Simulation summary

- aminated (001) surface of monoclinic HfO$_{2}$ with 3.8 bridging NH$_{2}$ and 3.8 bridging OH groups per nm², N atom (bonded to 3 H, and to Hf of the surface; donating an H bond to O) of intact adsorbed NH3, surface coverage 0.95 nm⁻²: PBEsol ΔSCF on r²SCAN+rVV10 geometries (remark: not checked against measurements; the surface is metastable, as it has a lower form) N 1s XPS peak shift in binding energy, referenced to N with 3 bonded H neighbours in NH$_{3}$ vapour -0.59 eV
- bare Ru(0001) slab, N atom (in C8H24N4Ta; bonded to 2 C and Ta; N-C 1.44 Å, N-Ta 2.07 Å) of reacted Ta(NMe2)5 (split into C8H24N4Ta (on Ru) and C2H6N (on Ru)), surface coverage 0.99 nm⁻²: PBEsol ΔSCF on r²SCAN+rVV10 geometries (remark: not checked against measurements; other products may be lower; the hole is probably overscreened in this small cell; a charge-transfer final state, so the main line may lie higher) core-level N 1s binding-energy shift (relative to N bonded to 2 C and Ta in gaseous Ta(NMe2)5, a mean over 5 such atoms, after adding the adsorbate-free surface's work function) 0.25 eV